{"compound": "Pt4Au3Sn", "space_group": "I4/mmm", "method": "MACE-MPA-0 (machine-learned potential)", "single-crystal elastic constant C44 [GPa]": 47.56, "polycrystalline Poisson's ratio ν (Hill average)": 0.402, "polycrystalline longitudinal elastic wave velocity v_l [km s⁻¹]": 3.481, "aggregate shear-wave velocity V_S [km s⁻¹]": 1.410, "Debye temperature Θ_D from the average sound velocity [K]": 184.7}
{"compound": "In3Al2N4Sb", "space_group": "R3m", "method": "SevenNet-l3i5 (machine-learned potential)", "single-crystal elastic constant C44 [GPa]": 24.12, "polycrystalline Poisson's ratio ν (Hill average)": 0.345, "polycrystalline longitudinal elastic wave velocity v_l [km s⁻¹]": 4.803, "aggregate shear-wave velocity V_S [km s⁻¹]": 2.335, "Debye temperature Θ_D from the average sound velocity [K]": 305.3}